second saddle point on the path by which HF and H3O⁺ together cleave the B–O bond of the B2O3 model compound B(OH)2-OB(OH)2 in water, 3 further explicit waters, etchant at 1 mol/L, its parts already together, associative path; at this point: 2 H transfers
functional: B3LYP-D4/C-PCM
length of the B–O bond to the leaving group: 1.561 Å
magnitude of the imaginary frequency ν‡: 422 cm-1

the second transition state in the aqueous cleavage of the B-O bond of B(OH)2-OSi(OH)3 (a cluster model of borosilicate glass) by H2PO4⁻, 3 further explicit waters, etchant at 1 mol/L, associative path; at this point: H transfer
functional: B3LYP-D4/C-PCM
length of the B–O bond to the leaving group: 1.599 Å
magnitude of the imaginary frequency ν‡: 367 cm-1

third transition state in the aqueous cleavage of the B-O bond of B(OH)F-OSi(OH)3 (a cluster model of borosilicate glass) by water (helped by H3PO4), 3 further explicit waters, etchant at 1 mol/L, associative path; at this point: B-O breaks and H transfer
functional: B3LYP-D4/C-PCM
length of the B–O bond to the leaving group: 1.942 Å
magnitude of the imaginary frequency ν‡: 211 cm-1

gaseous BOF⁻, doublet, anion of: fluorooxoboron
functional: ωB97X-D3(BJ)
remark: the ion is at best metastable
B-O internuclear distance: 1.259 Å
B-F internuclear distance: 1.391 Å
F–B–O interatomic angle: 133 °